Calculated properties

At the PBEsol level, CrRh2Te4 in C2/m shows a net spin moment of 0.45 μB/atom.